trigonal Y2CBr2 (P-3m1) by phonons at Γ and the response to a field (r2SCAN+rVV10) -> ε_s (AMSET input) 24.6, effective polar phonon energy 46 meV